- H:Si$_{0.5}$Ge$_{0.5}$(100)-2×1 with both atoms of every dimer singly H-terminated, band of the symmetric Hf-N stretch of N bonded to two C and Hf (mixed with the rock of CH3 bonded to N; one mode per cell) at the reacting site after the step Si-H* + Hf(NMe2)4 → Si-Hf(NMe2)3* + HNMe2, 1.2 nm² supercell: r2SCAN+rVV10 (remark: one random arrangement of the alloy; the product may have lower forms) harmonic vibrational wavenumber ν̃ 539 cm⁻¹, harmonic wavenumber after deuteration (H → D) 478 cm⁻¹
- amorphous SiO$_{2}$ surface model (OH coverage = 4.1 nm⁻²), band of the symmetric Si-O stretch of OH bonded to Si (mixed with the Si-O stretch of OH bonded to Si; motion of the slab's own bonds; one mode per cell), 1.5 nm² supercell: rev-vdW-DF2 (remark: such values missed their lab check in r2SCAN+rVV10; one small patch, and a learned potential made the glass) harmonic vibrational wavenumber ν̃ 872 cm⁻¹
- otherwise H-covered Ge(110), band of the wag of SiH2 bonded to Ge and Si (one mode per cell) at the reacting site after the step Si2H6(g) → Si2H5* + H* (at two bonded surface atoms (bare Ge and bare Ge)), 1.4 nm² cell: r2SCAN+rVV10 (remark: the product may have lower forms) harmonic vibrational wavenumber ν̃ 717 cm⁻¹, harmonic wavenumber after deuteration (H → D) 545 cm⁻¹
- otherwise H-passivated (110) surface of Si, band of the As-H stretch of AsH2 bonded to Si (one mode per cell) at the reacting site after the step AsH3(g) → AsH2* + H* (at two bonded surface atoms (bare Si and bare Si)), 1.3 nm² supercell: rev-vdW-DF2 (remark: the product may have lower forms) harmonic vibrational wavenumber ν̃ 2122 cm⁻¹
- 4H-SiC [P63mc], C on Si's site next to Si on C's site, 4H polytype, charge 0, Cs symmetry, local vibrational mode: the 2nd highest of 4, mostly of atoms other than the defect's C and Si, in a phonon gap: DFT (r2SCAN) (remark: its lab check passed, but had no case like this) ω$_{harm}$ 714 cm⁻¹, ω$_{harm}$ (¹²C → ¹³C at the defect's C) 713 cm⁻¹
- β-Ga$_{2}$O$_{3}$ [C2/m], Be substituting for Ga neighboring Cl substituting for O, charge 0, at a 4-fold site of Ga and a 3-fold site of O, Cs symmetry, local vibrational mode: the highest of 2: PBEsol at r2SCAN's lattice (remark: its lab check passed, but had no case like this) ω$_{harm}$ 863 cm⁻¹
- monoclinic HfO$_{2}$ [P2$_{1}$/c], C substituting for O neighboring Mg substituting for Hf, charge +2, at a 3-fold site of O, C1 symmetry, local vibrational mode: the 2nd highest of 3, mainly a stretch of O-C: PBEsol at r2SCAN's lattice (remark: its lab check passed, but had no case like this) ω$_{harm}$ 1112 cm⁻¹
- HfZrO$_{4}$ [Pc], Si substituting for Hf neighboring the O self-interstitial, polar orthorhombic phase, Hf and Zr in alternate (001) planes, charge 0, C1 symmetry, local vibrational mode: the only one, mainly a stretch of O-O: DFT (r2SCAN) (remark: its lab check passed, but had no case like this; the structure may be metastable in r2SCAN) ω$_{harm}$ 1015 cm⁻¹, ω$_{harm}$ (¹⁶O→¹⁸O at defect O) 985 cm⁻¹, harmonic LVM frequency (¹⁸O instead of ¹⁶O on one atom 1.43 Å away from the defect oxygen) 990 cm⁻¹
- NH$_{2}$/H-terminated AlN(10$\bar{1}$0) (one NH$_{2}$ on each surface Al, one H on each surface N), band of the Al-N stretch of NH bonded to Al and Hf (mixed with the motion of the slab's own bonds; one mode per cell) at the reacting site after the step N-H* + Hf(NMe2)4 → N-Hf(NMe2)3* + HNMe2, 0.9 nm² supercell: DFT (PBEsol) (remark: the product may have lower forms) harmonic vibrational wavenumber ν̃ 784 cm⁻¹
- β-Si$_{3}$N$_{4}$(0001) (NH$_{2}$: 6.0 nm⁻², NH: 6.0 nm⁻²), band of the umbrella of CH3 bonded to C (one mode per cell) at the reacting site after the step N-H* + Si(nPr)Cl3 → N-Si(nPr)Cl2* + HCl, 1.5 nm² supercell: r2SCAN+rVV10 (remark: such values missed their lab check in r2SCAN+rVV10; the product may have lower forms) harmonic vibrational wavenumber ν̃ 1387 cm⁻¹
- GaN(0001) with three NH$_{2}$ and one NH$_{3}$ per four surface Ga atoms (one adsorbate on each), band of the antisymmetric N-H stretch of weakly hydrogen-bonded NH2 bonded to Ga (the higher in wavenumber of 2 such; 3 modes per cell), 1.0 nm² supercell: rev-vdW-DF2 (remark: the slab has an unscreened polarization field) harmonic freq. (intensity-weighted avg.) 3447 cm⁻¹
- bare Ru(0001), gain peak (mostly the rock of CH3 bonded to N; the higher in wavenumber of 2 such) in the infrared difference spectrum (after less before, reacting groups only, field normal to the surface, 20 cm-1 line width) of the step Hf(NMe2)4 → Hf(NMe2)3* + NMe2*, 1.0 nm² cell: r2SCAN+rVV10 (remark: such values missed their lab check in r2SCAN+rVV10; the product may have lower forms) harmonic vibrational wavenumber ν̃ 1269 cm⁻¹
- α-Al$_{2}$O$_{3}$, vacancy on the O sublattice neighboring H in an interstitial position, charge -1, C1 symmetry, local vibrational mode: the 2nd highest of 3, a bend or wag of H across its bonds to Al and Al: PBEsol at r2SCAN's lattice ω$_{harm}$ 1207 cm⁻¹
- gaseous CuHCl, name: chlorohydridocopper: ωB97X-D3(BJ) harmonic vibrational wavenumber (mode 1 of 4, in increasing order) 242 cm⁻¹, harmonic vibrational wavenumber (mode 2 of 4, in increasing order) 244 cm⁻¹, harmonic vibrational wavenumber (mode 3 of 4, in increasing order) 411 cm⁻¹, harmonic vibrational wavenumber (mode 4 of 4, in increasing order) 1984 cm⁻¹
- gaseous CrO2F, name: fluorodioxochromium: ωB97X-D3(BJ) harmonic vibrational wavenumber (mode 1 of 6, in increasing order) 66 cm⁻¹, harmonic vibrational wavenumber (mode 2 of 6, in increasing order) 244 cm⁻¹, harmonic vibrational wavenumber (mode 3 of 6, in increasing order) 377 cm⁻¹, harmonic vibrational wavenumber (mode 4 of 6, in increasing order) 744 cm⁻¹, harmonic vibrational wavenumber (mode 5 of 6, in increasing order) 1092 cm⁻¹, harmonic vibrational wavenumber (mode 6 of 6, in increasing order) 1108 cm⁻¹
- bixbyite Y$_{2}$O$_{3}$, Al substituting for Y neighboring a vacancy on the Y sublattice, charge -3, C1 symmetry, local vibrational mode: the highest of 2 found about its light atoms, mainly a stretch of O-Al: HSE06 at r2SCAN's lattice (remark: its lab check passed, but had no case like this) ω$_{harm}$ 745 cm⁻¹